DFT results

## the gas-phase dissociation Si(OMe)3⁺ → Si(OMe)2 + OCH3⁺ (rearranged)
ωB97M-V//ωB97X-D3(BJ) results
remark: not checked against measurements
dissociation energy at 0 K: 3.82 eV

## the gas-phase dissociation Al(O2CH)3⁺ (rearranged) → Al(O2CH)2 + O2CH⁺ (rearranged)
ωB97M-V//ωB97X-D3(BJ) results
remark: not checked against measurements
dissociation energy at 0 K: 3.25 eV

## reaction AlHCl⁺(g) → AlH(g) + Cl⁺(g)
ωB97M-V//ωB97X-D3(BJ) results
remark: not checked against measurements
dissociation energy at 0 K: 9.19 eV

## the gas-phase dissociation SiH2(CF3)⁺ (rearranged) → SiH(CF3) + H⁺
ωB97M-V//ωB97X-D3(BJ) results
remark: not checked against measurements
dissociation energy at 0 K: 9.56 eV

## gas-phase dissociation AlMe(OSiH3)⁺ → Al(OSiH3) + CH3⁺
ωB97M-V//ωB97X-D3(BJ) results
remark: not checked against measurements
dissociation energy at 0 K: 4.57 eV

## gas-phase dissociation ScH(OMe)2⁻ → Sc(OMe)2 + H⁻
ωB97M-V//ωB97X-D3(BJ) results
remark: not checked against measurements
dissociation energy at 0 K: 2.66 eV

## gas-phase dissociation AlMe2(O2CH)⁺ → AlMe(O2CH)⁺ + CH3
ωB97M-V//ωB97X-D3(BJ) results
remark: not checked against measurements
dissociation energy at 0 K: 0.86 eV

## gas-phase dissociation TeMe(SMe)⁺ → Te(SMe) + CH3⁺
ωB97M-V//ωB97X-D3(BJ) results
remark: not checked against measurements
dissociation energy at 0 K: 4.21 eV

## reaction HfCl4(CO)⁺(g) → HfCl3(CO)(g) + Cl⁺(g)
ωB97M-V//ωB97X-D3(BJ) results
remark: not checked against measurements
dissociation energy at 0 K: 7.07 eV

## reaction WOS⁺(g) → WS(g) + O⁺(g)
ωB97M-V//ωB97X-D3(BJ) results
remark: not checked against measurements; a ground state's spin is unsure
dissociation energy at 0 K: 12.24 eV

## the gas-phase dissociation TiOF⁺ → TiF⁺ + O
ωB97M-V//ωB97X-D3(BJ) results
remark: not checked against measurements; unsure, as CCSD(T) disagrees
dissociation energy at 0 K: 5.57 eV

## gas-phase dissociation TiCl3(OMe)⁻ → TiCl2(OMe) + Cl⁻
ωB97M-V//ωB97X-D3(BJ) results
remark: not checked against measurements; unsure, as CCSD(T) disagrees
dissociation energy at 0 K: 2.63 eV